| crystal | space group | theory | mixing energy relative to ZrMoSi and ZrWSi in the I4/mmm structure [meV atom⁻¹] |
|---|---|---|---|
| ordered ZrMo0.5W0.5Si | C2/m, No. 12 | PET-MAD-S 1.6 (machine-learned potential) | 5.852 |